r²SCAN+rVV10 gives Zr(0001) on a Sr-terminated orthorhombic perovskite-structured SrHfO3(010) substrate (remark: this method failed a lab check: a work of adhesion's change between two substrates) a separation work of 1.59 J m⁻², an effective work of adhesion min(W_sep, 2γ_metal) of 1.59 J m⁻² and a contact angle θ of 101 deg. r²SCAN+rVV10 gives the I-42d CuInTe2(110)/Aea2 Si2CN4(100) interface an ideal work of separation (W_sep) of 0.692 J m⁻², a shortest interatomic distance across the interface of 2.06 Å and an interface dipole potential step ΔV of -0.876 eV. r²SCAN+rVV10 predicts that the R-3m PtCoO2(01-12)/R-3m NaScO2(0001) interface (remark: this method failed a lab check: work of separation) has an ideal work of separation (W_sep) of 0.620 J m⁻². r²SCAN+rVV10 predicts that Sn(100) on a lithiophosphate-structured Li3PO4(110) substrate (remark: this method failed a lab check: a work of adhesion's change between two substrates) has a separation work of 0.280 J m⁻², an effective work of adhesion min(W_sep, 2γ_metal) of 0.280 J m⁻² and a contact angle θ of 122 deg. r²SCAN+rVV10 predicts that I4/mmm In(101) on Im-3m Ir3Ge7(110), fit 2 has an ideal work of separation (W_sep) of 1.83 J m⁻², a shortest interatomic distance across the interface of 2.67 Å and a Φ(In) − Φ(Ir3Ge7) of -0.787 eV. r²SCAN+rVV10 predicts that the Fm-3m SrO(100)/Fddd Sc2S3(001) interface has an ideal work of separation (W_sep) of 0.961 J m⁻², a shortest interatomic distance across the interface of 2.00 Å and an interface dipole potential step ΔV of -2.44 eV. r²SCAN+rVV10 predicts that Fm-3m HoN(100) on F-43m GaAs(110) has an ideal work of separation (W_sep) of 0.627 J m⁻², a shortest interatomic distance across the interface of 1.98 Å and an interface dipole potential step ΔV of -1.46 eV. r²SCAN+rVV10 predicts that the P6_3/mmc BN(0001)/R-3m NaLuS2(0001) interface has an ideal work of separation (W_sep) of 0.297 J m⁻², a shortest interatomic distance across the interface of 2.59 Å and an interface dipole potential step ΔV of 0.122 eV. r²SCAN+rVV10 predicts that R-3c Ga2O3(01-12) on P21/c TaON(100) has an ideal work of separation (W_sep) of 2.95 J m⁻², a shortest interatomic distance across the interface of 1.85 Å and an interface dipole potential step ΔV of -1.20 eV. r²SCAN+rVV10 predicts that the Fm-3m Al(111)/Fm-3m CaF2(111) interface (remark: this method failed a lab check: work of separation) has an ideal work of separation (W_sep) of 0.350 J m⁻². r²SCAN+rVV10 predicts that the Fd-3m Gd2Ti2O7(100)/Fd-3m ZnAl2S4(100) interface, fit 2 has an ideal work of separation (W_sep) of 1.47 J m⁻², a shortest interatomic distance across the interface of 1.79 Å and an interface dipole potential step ΔV of -2.92 eV. r²SCAN+rVV10 gives the Pnma SrGd2O4(001)/R-3m AgInO2(01-12) interface an ideal work of separation (W_sep) of 1.21 J m⁻², a shortest interatomic distance across the interface of 2.09 Å and an interface dipole potential step ΔV of -0.323 eV. r²SCAN+rVV10 gives the Cmcm CaTi2O4(001)/I4/mcm CuAl2(110) interface, fit 3 an ideal work of separation (W_sep) of 1.51 J m⁻², a shortest interatomic distance across the interface of 1.90 Å and a Φ(CaTi2O4) − Φ(CuAl2) of -1.90 eV. r²SCAN+rVV10 predicts that the Im-3m Cr(110)/P6_3/mmc RhTe(10-10) interface has an ideal work of separation (W_sep) of 2.66 J m⁻², a shortest interatomic distance across the interface of 2.58 Å and a Φ(Cr) − Φ(RhTe) of 0.272 eV. r²SCAN+rVV10 gives the P4_2/mnm MoO2(101)/P4/mmm TiAlN2(001) [rock salt (100)] interface an ideal work of separation (W_sep) of 3.29 J m⁻² and a shortest interatomic distance across the interface of 1.89 Å. r²SCAN+rVV10 predicts that the P6/mmm YGa2(0001)/Fm-3m TiN(100) interface has an ideal work of separation (W_sep) of 1.81 J m⁻², a shortest interatomic distance across the interface of 2.39 Å and a Φ(YGa2) − Φ(TiN) of 0.964 eV.